Formula & Space group & System & Method & Remark & Result \\
\hline
rutile SnO2 & P4_2/mnm & yttrium replacing tin, spin-1/2 center with charge 0, near-Cs symmetry & r²SCAN on HSE06 geometries & - & total oxygen spin population 1.03 electrons; total tin spin population -0.03 electrons; total yttrium spin population -0.01 electrons \\
cubic Y2O3 & Ia-3 & complex formed by zirconium replacing yttrium and silicon replacing yttrium, q = +1, S = 1/2, 6-fold and 6-fold coordinated Y sites with mean O–Y distances of 2.28 and 2.28 Å, approximate C1 symmetry & HSE06 hybrid DFT & this charge is never the stable one & total oxygen spin population 0.34 electrons; total silicon spin population 0.01 electrons; total yttrium spin population 0.20 electrons; total zirconium spin population 0.45 electrons \\
monoclinic ZrO2 & P21/c & Ru on Zr's site, charge 0, spin 1, about C1 symmetry & PBEsol on HSE06 geometries & - & total oxygen spin population 0.52 electrons; total ruthenium spin population 1.43 electrons; total zirconium spin population 0.05 electrons \\
wurtzite ZnO & P6_3mc & complex formed by sulfur replacing oxygen and sulfur replacing oxygen, spin-1/2 center with charge +1, near-Cs symmetry & DD-PBE0 on HSE06 geometries & this charge is never the stable one & total oxygen spin population 0.19 electrons; total sulfur spin population 0.69 electrons; total zinc spin population 0.12 electrons \\
zircon-type ZrSiO4 & - & complex formed by yttrium replacing zirconium and phosphorus replacing silicon, spin-1/2 center with charge +1, near-Cs symmetry & PBEsol on HSE06 geometries & - & total oxygen spin population 1.05 electrons; total phosphorus spin population 0.00 electrons; total silicon spin population -0.02 electrons; total yttrium spin population 0.00 electrons; total zirconium spin population -0.03 electrons \\
tetragonal SrTiO3 & - & rhenium replacing titanium, Q = +1, S = 1, ~C1 & r²SCAN on HSE06 geometries & some of the distortion may be the host's own & total oxygen spin population 0.51 electrons; total rhenium spin population 1.19 electrons; total strontium spin population 0.02 electrons; total titanium spin population 0.27 electrons \\
rutile TiO2 & - & palladium replacing titanium, charge -1, spin 1/2, about D2h symmetry & r²SCAN on HSE06 geometries & - & total oxygen spin population 0.19 electrons; total palladium spin population 0.58 electrons; total titanium spin population 0.23 electrons \\